Simulation summary

LDA predicts that In6GaAlP8 (Pm) has a computed band-gap energy of 0.6 eV.